rock-salt NaF (Fm-3m): theory against experiment

Melting point. Calculations give 1266 K with PET-MAD corrected by r2SCAN, by thermodynamic integration and 1280 K with r²SCAN. In the lab it is 997 °C, or 1270 K (rock-salt).

C11. Calculations give 119 GPa with r²SCAN, 105 GPa with GGA-PBEsol, 102 GPa with PBE0, 88.4 GPa with BLYP, 90.98 GPa with GGA-PBE, 124 GPa with r2SCAN0, 135.1 GPa with LDA, 106 GPa with vdW-DF2, 110 GPa with MS2, 127 GPa with r2SCAN+rVV10, 130 GPa with r2SCAN+D3, 102 GPa with HSE06, 106 GPa with optB86b-vdW and 113.3 GPa with PBE+D3(BJ). Measurements give 97 GPa (NaCl type, single crystal, 300 K).

C12. Calculations give 23.4 GPa with PBE0, 24.1 GPa with LAK, 21 GPa with BEEF-vdW, 22.3 GPa with r²SCAN, 21.86 GPa with GGA-PBEsol, 19.3 GPa with optB86b-vdW, 23.5 GPa with HSE06, 21.6 GPa with HSE06+D3, 23.4 GPa with HSEsol, 12.24 GPa with rev-vdW-DF2, 22.02 GPa with GGA-PBE, 20.67 GPa with r2SCAN+D3(BJ), 20.85 GPa with PET-MAD-S 1.6 (machine-learned potential) and 19.68 GPa with MACE-MPA-0 (machine-learned potential). Experiment gives 24 GPa (NaCl type, single crystal, 298 K).